second transition state in the aqueous oxidation of the Si-Si bond of Si(OH)3-SiH2BH3⁻ (a cluster model of boron-doped silicon) by HO2⁻, 3 further explicit waters, etchant at 1 mol/L, multistep oxidation; at this point: Si-O forms, Si-Si breaks, O-O breaks and H transfer by ωB97M-V/SMD//B3LYP-D4 (remark: continuum solvation is poor at so high a charge) -> Wiberg bond index (WBI) for the Si-Si bond to the departing group 0.69, IAO charge on the central Si atom 1.55 e, IAO charge on the leaving Si 0.25 e
TS2 of the OH⁻-mediated Si-Si bond cleavage in water for the silicon model cluster Si(SiH$_3$)(OH)$_2$-SiH$_3$, 1 further explicit water, etchant at 1 mol/L, associative path; at this point: Si-Si breaks by ωB97M-V/SMD//B3LYP-D4 -> Wiberg bond index (WBI) for the Si-Si bond to the departing group 0.38, IAO charge on the central Si atom 1.40 e, IAO charge on the leaving Si -0.13 e
second transition state in the aqueous cleavage of the Si-Si bond of SiH2F-SiH3 (a cluster model of silicon) by water (helped by NH3), 3 further explicit waters, etchant at 1 mol/L, associative path; at this point: Si-Si breaks by ωB97M-V/SMD//B3LYP-D4 -> Wiberg bond index (WBI) for the Si-Si bond to the departing group 0.26, IAO charge on the central Si atom 1.35 e, IAO charge on the leaving Si -0.24 e
TS-2 of aqueous HF attack cleaving the Si–Si bond in Si(SiH$_3$)(OH)$_2$-SiH$_3$, a silicon cluster model, 1 further explicit water, etchant at 1 mol/L, associative path; at this point: Si-Si breaks and H transfer by ωB97M-V/SMD//B3LYP-D4 -> Wiberg bond index (WBI) for the Si-Si bond to the departing group 0.13, IAO charge on the central Si atom 1.55 e, IAO charge on the leaving Si -0.27 e
first transition state in the aqueous cleavage of the Si-Si bond of Si(OH)3-SiH2BH3⁻ (a cluster model of boron-doped silicon) by HF2⁻, 3 further explicit waters, etchant at 1 mol/L, associative path; at this point: Si-F forms by ωB97M-V/SMD//B3LYP-D4 (remark: continuum solvation is poor at so high a charge) -> Wiberg bond index (WBI) for the Si-Si bond to the departing group 0.90, IAO charge on the central Si atom 1.49 e, IAO charge on the leaving Si 0.23 e, Wiberg bond index of the forming Si–F bond 0.20
Si(SiH$_3$)$_2$F-SiH$_3$ silicon model cluster at the second transition state of aqueous ClO⁻ oxidation of its Si-Si bond, 3 further explicit waters, etchant at 1 mol/L, multistep oxidation; at this point: Si-O forms, Si-Si breaks and O-Cl breaks by ωB97M-V/SMD//B3LYP-D4 -> Wiberg bond index (WBI) for the Si-Si bond to the departing group 0.73, IAO charge on the central Si atom 0.67 e, IAO charge on the leaving Si 0.41 e
the first transition state in the aqueous cleavage of the Si-Si bond of Si(OH)2-Si on an edge of a ten-atom cage cut from silicon and capped with H, as on a (100) face (a cluster model of silicon) by OH⁻ with N(CH3)4⁺, 3 further explicit waters, etchant at 1 mol/L, its parts already together, associative path; at this point: Si-O forms by ωB97M-V/SMD//B3LYP-D4 -> Wiberg bond index (WBI) for the Si-Si bond to the departing group 0.88, IAO charge on the central Si atom 1.17 e, IAO charge on the leaving Si -0.04 e, Wiberg bond index of the forming Si–O bond 0.19
first transition state in the aqueous cleavage of the Si-Si bond of SiH3-SiH3 (a cluster model of silicon) by OH⁻, 2 further explicit waters, etchant at 1 mol/L, associative path; at this point: Si-O forms by ωB97M-V/SMD//B3LYP-D4 -> Wiberg bond index (WBI) for the Si-Si bond to the departing group 1, IAO charge on the central Si atom 0.44 e, IAO charge on the leaving Si 0.38 e, Wiberg bond index of the forming Si–O bond 0.14
the second transition state in the aqueous oxidation of the Si-Si bond of Si(OH)3-Si(SiH3)2GeH3 (a cluster model of SiGe) by H2O2, 3 further explicit waters, etchant at 1 mol/L, multistep oxidation; at this point: Si-O forms, Si-Si breaks, O-O breaks and H transfer by ωB97M-V/SMD//B3LYP-D4 -> Wiberg bond index (WBI) for the Si-Si bond to the departing group 0.59, IAO charge on the central Si atom 1.65 e, IAO charge on the leaving Si -0.16 e
intermediate in the aqueous oxidation of the Si-Si bond of SiF3-SiH2PH2 (a cluster model of phosphorus-doped silicon) by peracetic acid, 3 further explicit waters, etchant at 1 mol/L, multistep oxidation; at this point: adduct by ωB97M-V/SMD//B3LYP-D4 -> Wiberg bond index (WBI) for the Si-Si bond to the departing group 0.85, IAO charge on the central Si atom 1.66 e, IAO charge on the leaving Si 0.28 e, Wiberg bond order of the new Si–O bond 0.50
first transition state in the aqueous oxidation of the Si-Si bond of SiH2-Si on an edge of a ten-atom cage cut from silicon and capped with H, as on a (100) face (a cluster model of silicon) by ClO⁻, 3 further explicit waters, etchant at 1 mol/L, multistep oxidation; at this point: Si-O forms by ωB97M-V/SMD//B3LYP-D4 -> Wiberg bond index (WBI) for the Si-Si bond to the departing group 0.86, IAO charge on the central Si atom 0.39 e, IAO charge on the leaving Si -0.04 e, Wiberg bond index of the forming Si–O bond 0.18